Calculated properties

CH2COH on Ni(111) by rev-vdW-DF2 -> nearest-neighbour C_ads–Ni_surf distance 1.87 Å, nearest-neighbour H_ads–Ni_surf distance 1.77 Å, longest carbon-hydrogen bond length in the adsorbate 1.15 Å, C–C bond distance in the adsorbate 1.44 Å, d(C–O) in the adsorbate 1.35 Å, d(O–H) in the adsorbate 0.98 Å